Simulation summary

Al2S3 (aluminium sulfide) in R-3m, no. 166
functional: vdW-DF-cx
barrier to sliding: 1.75 meV/Å²
barrier to sliding, at the harder gap if there are two: 1.75 meV/Å²

ScZrN2 in R-3m, no. 166
functional: r2SCAN
net magnetic moment: 0.00 μB per atom